DFT results

## rhombohedral Al1 Ga1 O3 (No. 148)
PBE results
volume: 9 Å^3/atom

## orthorhombic Cd1 Cu1 (No. 38), on the lattice of AuCu
WC results
density of states within about 0.2 eV of the Fermi energy: 0.301 states/eV per atom
average vF: 12.46 10⁵ m/s

## cubic Al1 Sc3 Si1 (No. 221)
PET-OMat-S (machine-learned potential) results
enthalpy of formation: -0.1 eV/atom

## rhombohedral ordered HgS0.5Se0.5 (No. 166), on the lattice of Pb2SSe
PET-OMat-S (machine-learned potential) results
elastic stiffness coefficient c11: 29.12 GPa
elastic stiffness coefficient c12: 12.13 GPa
elastic stiffness coefficient c13: 2.07 GPa
elastic stiffness coefficient c33: 38.55 GPa
elastic stiffness coefficient c44: 0.62 GPa

## orthorhombic Nb1 Se8 Ta2 V1 (No. 47)
PBEsol results
volume: 22 Å^3/atom

## cubic N1 Ti1 (No. 225), on the lattice of ZrN
PET-OMAD-S (machine-learned potential) results
remark: without LO-TO splitting
maximum zone-center phonon frequency (no LO-TO splitting): 321 1/cm

## HfVO4 (P21), spins alternating (010) planes
LDA results
magnetic moment per atom: 0.1 μB/atom

## monoclinic ordered Zr1.5Ti0.5N (No. 6), -2.4% biaxial strain in the (010) plane
rev-vdW-DF2 results
calculated band gap: 0.0 eV

## tetragonal Al1 Tc2 (No. 139), -1.5% uniaxial strain along [001]
optB88-vdW results
volume: 14 Å^3/atom

## hexagonal As2 Bi1 Cl2 V1 (No. 187)
r2SCAN+rVV10 results
density of states within about 0.2 eV of the Fermi energy: 0.673 states/eV per atom
spin polarization near the Fermi level: 52.73 %
largest atomic spin magnetic moment: 0.902 Bohr magnetons

## trigonal ordered Hf0.5Ti0.5S2 (No. 164), +1.2% uniaxial strain along [0001]
PBE+D3(BJ) results
remark: doubtful: the gap is so narrow that the bands may be inverted
average electron effective mass: 0.65 mₑ

## tetragonal Ni3 P8 Ti4 (No. 115), -1.6% biaxial strain in the (001) plane
PET-OMat-S (machine-learned potential) results
total energy per atom referenced to zero strain: 5.109 meV per atom
mean in-plane normal stress in the tension-positive convention: -3.901 GPa